Computed values

At the HSE06 level, a (100)-oriented surface of ordered AlP0.4As0.6 (C2, monoclinic) (slab thickness = 8.8 Å) shows a mean distance to the nearest neighbour of 2.322 Å, a distance between the film's outermost nuclei of 8.283 Å and a shortest distance between two atoms of 2.202 Å.
At the r2SCAN level, a (110)-oriented surface of W4Rh5Zn (P4/mmm, tetragonal) (slab thickness = 3.9 Å) shows a mean distance to the nearest neighbour of 2.557 Å, a distance between the film's outermost nuclei of 2.198 Å and a shortest distance between two atoms of 2.505 Å.
According to r²SCAN+D3(BJ), a 2D slab of RhTeBr (P3m1, trigonal) (2 ML) has a mean distance to the nearest neighbour of 2.598 Å and a mean spacing of the layers of 6.293 Å.
According to r2SCAN, a (101)-oriented surface of VSn2 (I4/mcm, tetragonal) (slab thickness = 10.3 Å) has a mean distance to the nearest neighbour of 2.671 Å, a distance between the film's outermost nuclei of 9.068 Å and a shortest distance between two atoms of 2.465 Å.
According to PBEsol, a (110)-oriented surface of Li2CdTl (F-43m, cubic) (slab thickness = 4.8 Å) has a mean distance to the nearest neighbour of 2.864 Å, a distance between the film's outermost nuclei of 2.580 Å and a shortest distance between two atoms of 2.856 Å.
According to r2SCAN, a (010)-oriented surface of HfTiMo2N4 (C2/m, monoclinic) (slab thickness = 7.2 Å) has a mean distance to the nearest neighbour of 2.075 Å, a distance between the film's outermost nuclei of 6.290 Å and a shortest distance between two atoms of 2.014 Å.
According to PBEsol, a (11-20)-oriented surface of Gadox (GOS) (slab thickness = 7.6 Å) has a mean distance to the nearest neighbour of 2.304 Å, a distance between the film's outermost nuclei of 5.909 Å and a shortest distance between two atoms of 2.156 Å.
According to PBEsol, a (0001)-oriented film of Au2In3 (thickness ~13 Å, Pd replacing the outermost In atoms) has a mean distance to the nearest neighbour of 2.658 Å, a height between the outermost atoms of 9.528 Å and a distance from a replaced site to the nearest atom of the rest of the film of 2.638 Å.
At the r2SCAN level, a (10-10)-oriented surface of HfPtAl (P-62m, hexagonal) (slab thickness = 12.3 Å) shows a mean distance to the nearest neighbour of 2.630 Å, a distance between the film's outermost nuclei of 10.60 Å and a shortest distance between two atoms of 2.548 Å.
At the r2SCAN level, a (001)-oriented surface of Ba2HfO4 (I4/mmm, tetragonal) (slab thickness = 13.3 Å) shows a mean distance to the nearest neighbour of 2.272 Å, a distance between the film's outermost nuclei of 10.89 Å and a shortest distance between two atoms of 2.057 Å.
At the HSE06 level, a (001)-oriented surface of Li2O (lithia) (P42/mnm, tetragonal) (slab thickness = 18.4 Å) shows a mean distance to the nearest neighbour of 1.855 Å, a distance between the film's outermost nuclei of 16.63 Å and a shortest distance between two atoms of 1.742 Å.
At the r2SCAN level, the (100) surface of Mn4GaAl5 (C2/m) (17.7 Å film) shows a mean distance to the nearest neighbour of 2.555 Å, a distance between the film's outermost nuclei of 16.51 Å and a shortest distance between two atoms of 2.507 Å.
At the PBEsol level, a (110)-oriented film of Zr3Ag5 (thickness ~7 Å, Mg replacing the outermost Ag atoms) shows a mean distance to the nearest neighbour of 2.807 Å and a height between the outermost atoms of 5.746 Å.
At the PBEsol level, a (010)-oriented surface of MnFeS3 (P21/m, monoclinic) (slab thickness = 8.1 Å) (remark: doubtful) shows a mean distance to the nearest neighbour of 2.148 Å, a distance between the film's outermost nuclei of 6.924 Å and a shortest distance between two atoms of 2.072 Å.
At the HSE06 level, the (100) surface of BaCuSF (P4/nmm) (12.1 Å film) shows a mean distance to the nearest neighbour of 2.429 Å, a distance between the film's outermost nuclei of 10.93 Å and a shortest distance between two atoms of 2.246 Å.
According to r2SCAN, the (11-20) surface of Hf2Ta2CN3 (P-3m1) (4.6 Å film) has a mean distance to the nearest neighbour of 2.062 Å, a distance between the film's outermost nuclei of 2.983 Å and a shortest distance between two atoms of 2.001 Å.
According to PBEsol, a (110)-oriented film of MgYAuAg (thickness ~7 Å, Hg replacing the outermost Ag atoms) has a mean distance to the nearest neighbour of 2.860 Å, a height between the outermost atoms of 5.492 Å and a distance from a replaced site to the nearest atom of the rest of the film of 2.935 Å.
At the PBEsol level, a (100) film of Zr2PtSi2Ge (about 8 Å thick (on the ordered crystal's own axes), with Ta for the outermost Ge) shows a mean distance to the nearest neighbour of 2.543 Å, a height between the outermost atoms of 6.456 Å and a distance from a replaced site to the nearest atom of the rest of the film of 2.513 Å.
According to r2SCAN, a (001)-oriented surface of Ti2Nb (I4/mmm, tetragonal) (slab thickness = 4.4 Å) has a mean distance to the nearest neighbour of 2.791 Å, a distance between the film's outermost nuclei of 2.786 Å and a shortest distance between two atoms of 2.786 Å.
At the r2SCAN level, the (110) surface of TiVCoAl (F-43m) (10.5 Å film) shows a mean distance to the nearest neighbour of 2.516 Å, a distance between the film's outermost nuclei of 8.761 Å and a shortest distance between two atoms of 2.405 Å.
At the HSE06 level, a (010)-oriented surface of Rb4IrO4 (C2/m, monoclinic) (slab thickness = 9.7 Å) shows a mean distance to the nearest neighbour of 2.261 Å, a distance between the film's outermost nuclei of 8.941 Å and a shortest distance between two atoms of 1.857 Å.
According to r2SCAN, a (110)-oriented surface of Mn2Fe3Pt2Ni3 (P4mm, tetragonal) (slab thickness = 7.3 Å) (remark: not the ground state) has a mean distance to the nearest neighbour of 2.485 Å, a distance between the film's outermost nuclei of 6.475 Å and a shortest distance between two atoms of 2.267 Å.
According to r2SCAN, a (110)-oriented surface of NbPd (P4/mmm, tetragonal) (slab thickness = 9.8 Å) has a mean distance to the nearest neighbour of 2.739 Å, a distance between the film's outermost nuclei of 7.758 Å and a shortest distance between two atoms of 2.699 Å.
According to PBEsol, the (10-10) surface of PrCd2 (P6/mmm) (8.8 Å film) has a mean distance to the nearest neighbour of 3.010 Å, a distance between the film's outermost nuclei of 7.512 Å and a shortest distance between two atoms of 2.933 Å.